{"formula": "cyclo[C(CHC)CHCHCHCHCH]* + * → cyclo[C(CC)CHCHCHCHCH]* + H* over Ru(10-15)", "xc": "r²SCAN+rVV10//rev-vdW-DF2", "remark": "not checked against measurements", "ΔE of reaction with adsorbates at infinite separation [eV]": -0.08}
{"formula": "H–P pair (neutral atoms, isolated)", "case": "lowest-lying state found, central collision (b = 0), energy in the centre-of-mass frame", "xc": "scalar-relativistic PBE0", "remark": "not checked against measurements", "minimum interatomic separation R_min in a collision at 1 eV [Å]": 0.992, "minimum interatomic separation R_min in a collision at 3 eV [Å]": 0.931, "minimum interatomic separation R_min in a collision at 10 eV [Å]": 0.802, "minimum interatomic separation R_min in a collision at 30 eV [Å]": 0.628, "minimum interatomic separation R_min in a collision at 100 eV [Å]": 0.4012, "minimum interatomic separation R_min in a collision at 300 eV [Å]": 0.228}
{"formula": "8-formula-unit SrTiO3 perovskite supercell with 6 Sn substituted for Ti", "case": "space group P21, single quasi-random configuration, relaxed stress-free cell", "xc": "r²SCAN+rVV10", "remark": "not checked against measurements", "oxygen character of the valence-band-edge states": 0.96, "fractional contribution of oxygen to the conduction band edge": 0.42, "fractional contribution of tin to the conduction band edge": 0.40, "fractional contribution of titanium to the conduction band edge": 0.14}
{"formula": "the gas-phase dissociative ionization e⁻ + TaCl(OEt) → TaCl⁺ + OEt + 2 e⁻", "xc": "B2GP-PLYP-D3(BJ)//ωB97X-D3(BJ)", "remark": "not checked against measurements; a ground state's spin is unsure; a structure keeps a stray imaginary mode", "0 K thermochemical threshold energy [eV]": 13.02}
{"formula": "one Cu atom on free-standing monolayer 1H-MoSe2 with O in place of one Se of the upper face", "case": "where it lands from above, in a periodic sheet of 81 atoms", "xc": "HSE06+rVV10 on r²SCAN+rVV10 geometries", "HOMO energy referenced to vacuum at the atom-bearing face [eV]": -4.42, "LUMO energy referenced to vacuum at the atom-bearing face [eV]": -3.86}
{"formula": "the gas-phase dissociation WOF2⁺ → WOF⁺ + F", "xc": "ωB97M-V//ωB97X-D3(BJ)", "remark": "not checked against measurements", "0 K dissociation energy [eV]": 5.67}
{"formula": "clean Si(001)-2×1, strained by −1.5% in its plane", "case": "reaction Ge2H6(g) → GeH3* + GeH3* (dissociative adsorption; the two halves go to facing atoms of two dimer rows) at whichever two nearby dimer atoms give the lowest path (bare Si and bare Si), 2.29 nm² cell", "xc": "r²SCAN+rVV10", "remark": "this method missed its lab check on barriers; a state with two lone dangling bonds may have a lower, spin-polarized form", "forward reaction barrier from the adsorbed state [eV]": 0.62, "apparent activation energy (TS relative to the separated reactants) [eV]": -0.06, "activation energy of the reverse reaction [eV]": 2.10}
{"formula": "AlClI* dissociation to AlI* + Cl* on the CoAl(110) surface exposing both Al and Co", "xc": "optB88-vdW//rev-vdW-DF2", "remark": "this method puts whole depositions too far uphill; a bond is so stretched that an adsorbate may be little more than its pieces", "ΔE of reaction with adsorbates at infinite separation [eV]": 0.47}